Computed values

crystal	space group	measured	method	ε∞	lowest optic-mode frequency ω_opt,min [1/cm]	frequency of the highest optical mode at the Γ point (LO–TO splitting included) [1/cm]	frequency of Na vibrating in phase with its periodic images [1/cm]
CuNaO	I4/mmm	-	DFT-r2SCAN	4.35	75	645	210
NaClO₃	P2₁3	electronic permittivity 2.26 (square of refractive index, labelled sodium D line)	DFT-r2SCAN	2.32	70	1037	175